Simulation summary

When the reaction [Cu(H2O)4]⁺ + C3H10N2 ⇌ [Cu(C3H10N2)(H2O)]⁺ + 3 H2O in water (ligand, in any protonation state: 1,3-diaminopropane) is calculated with LC-ωPBE-D3(BJ)/SMD//B3LYP-D4 with no outer waters (remark: the same calculation in ωB97M-V/SMD missed its lab check; the method's mean absolute error on like measurements is 8.8 log units), the log₁₀ K_bind (25 °C) is 15.3.

We ran r2SCAN-D4/SMD//B3LYP-D4 with no outer waters on the ligand substitution [Co(H2O2)(O2)(H2O)4]⁺ + HO2⁻ → [Co(HO2)(H2O2)(O2)(H2O)3] + H2O in aqueous solution (ligand, in any protonation state: peroxide) (remark: the same calculation in ωB97M-V/SMD missed its lab check; the method's mean absolute error on like measurements is 8.8 log units; a ligand is largely a radical, so the oxidation state is only formal) and found that its log₁₀ K_bind (25 °C) is 13.2.